Computed values

Within DFT (LDA), Mo₄Al₃Pt (#42) is found to have a calculated band gap of 0.00 eV. LiAgSO4 (I-4) was studied in MACE-MPA-0 (machine-learned potential), where its volume equals 14.8 Å³ per atom.